{"compound": "BaSr2Ti2O7(101) surface", "space_group": "I4/mmm, No. 139", "method": "r2SCAN", "surface energy per unit area [J m-2]": 1.05}
{"compound": "Sr3MgGeN4(101) surface", "space_group": "Pnna, No. 52", "method": "r2SCAN", "surface energy per unit area [J m-2]": 1.20}